DFT results

| Crystal | Space group | Case | Method | Remark | Specific surface energy [J/m^2] |
|---|---|---|---|---|---|
| tetragonal RhCuAl$_{2}$ | P4/mmm, no. 123 | (110) surface, slab thickness = 6.3 Å | DFT-PBE | doubtful: it includes the strain energy of another functional's geometry | 1.32 |
| orthorhombic TaW | Cmmm, no. 65 | (100) surface, slab thickness = 9.7 Å | DFT-PBEsol | doubtful: it includes the strain energy of another functional's geometry | 3.99 |
| orthorhombic ordered Hf$_{0.75}$Zr$_{0.25}$N | Imm2, no. 44 | (100) surface, slab thickness = 6.3 Å | DFT (r2SCAN) | doubtful: it includes the strain energy of another functional's geometry | 2.55 |
| WMo2C3 | P-6m2 | (11-20) surface, 8.6 Å film | DFT-PBE | doubtful: it includes the strain energy of another functional's geometry | 3.60 |
| rhombohedral AlGaO$_{3}$ | R3c, no. 161 | (11$\bar{2}$0) surface, slab thickness = 4.9 Å | SevenNet-l3i5 (machine-learned potential) | - | 1.44 |
| trigonal ordered Mg$_{0.5}$Cd$_{0.5}$Se | P3m1, no. 156 | (11$\bar{2}$0) surface, slab thickness = 8.5 Å | DFT-PBEsol | - | 0.38 |
| L12 Ni$_{3}$Fe | Pm$\bar{3}$m, no. 221 | (111) surface, slab thickness = 6.1 Å | DFT (LDA) | doubtful: it includes the strain energy of another functional's geometry | 2.58 |
| orthorhombic BaSiN$_{2}$ | Cmce, no. 64 | (001) surface, slab thickness = 3.8 Å | DFT-PBE | - | 1.08 |